Crystal, Space group, Theory, Calculated energy band gap [eV]
SnZrHfS6, "R3, rhombohedral", HSE06+D3(BJ), 1.13